| compound | symmetry | case | theory | result |
|---|---|---|---|---|
| Mo₃VS₇Te | Pm, monoclinic | - | optPBE-vdW | density of states within about 0.4 eV of the Fermi level 0.422 states/eV per atom |
| La₃Ni₂S₆ | I4/mmm, tetragonal | (001) plane strained biaxially by -1.2% | LDA | density of states within about 0.4 eV of the Fermi level 0.610 states/eV per atom |
| HfSn₂WSe₈ | P3m1, trigonal | - | LDA+SOC | density of states within about 0.4 eV of the Fermi level 0.267 states/eV per atom |
| In₅GaN₃As₃ | P3m1, trigonal | under 20 GPa pressure | LDA | density of states within about 0.4 eV of the Fermi level 0.265 states/eV per atom |
| Sr₂Cu₂O₅ | Pbam, orthorhombic | +2.4% uniaxial strain parallel to [100] | PBEsol | density of states within about 0.4 eV of the Fermi level 0.559 states/eV per atom; energy relative to the unstrained cell 2.812 meV/atom; uniaxial stress, positive in tension 3.077 GPa |
| Sb₂AsTe | C2/m, monoclinic | - | LDA | density of states within about 0.4 eV of the Fermi level 0.550 states/eV per atom |
| FeIr9Cu2 | P4/mmm | - | r2SCAN | density of states within about 0.4 eV of the Fermi level 1.125 states/eV per atom; spin polarisation near the Fermi level 0.39 %; largest spin moment on one atom 3.113 μB |
| La12CoAuIn4 | P-62m | - | PBEsol | density of states within about 0.4 eV of the Fermi level 1.133 states/eV per atom |
| Nb₂GaSn₃ | Fdd2, orthorhombic | at the lattice parameters of Nb₂Sn₃Pb | r²SCAN+rVV10 | density of states within about 0.4 eV of the Fermi level 0.477 states/eV per atom |
| Al₃Sb₂As | Cmcm, orthorhombic | ε = +2.4% along [001], all other strain components zero | r2SCAN | density of states within about 0.4 eV of the Fermi level 0.323 states/eV per atom; energy relative to the unstrained cell 4.644 meV/atom; uniaxial stress, positive in tension 2.710 GPa |
| MgMoF6 | P-31c | +0.8% biaxial strain in the (0001) plane | PBEsol | density of states within about 0.4 eV of the Fermi level 0.512 states/eV per atom; spin polarisation near the Fermi level 100 %; largest spin moment on one atom 1.247 μB; energy relative to the unstrained cell 0.310 meV/atom; mean in-plane stress, positive in tension 0.348 GPa |
| HfCo₄Ge₆ | I4̄2m, tetragonal | +1% uniaxial strain parallel to [110] | vdW-DF2 | density of states within about 0.4 eV of the Fermi level 0.526 states/eV per atom |
| SnTiSe₄ | P4̄2c, tetragonal | - | r2SCAN | density of states within about 0.4 eV of the Fermi level 0.166 states/eV per atom |
| GaBiSe₂ | P1̄, triclinic | at the lattice parameters of GaBiS₂ | r2SCAN | density of states within about 0.4 eV of the Fermi level 0.123 states/eV per atom |
| HfMoZr₄N₆ | Pm, monoclinic | ε = +2.4% along [001], all other strain components zero | PBEsol | density of states within about 0.4 eV of the Fermi level 0.341 states/eV per atom; energy relative to the unstrained cell 8.764 meV/atom; uniaxial stress, positive in tension 10.03 GPa |
| Ti2Ru2CoCuAl2 | P-4m2 | P-4m2 order with 67% unlike pairs | AM05 | density of states within about 0.4 eV of the Fermi level 0.413 states/eV per atom |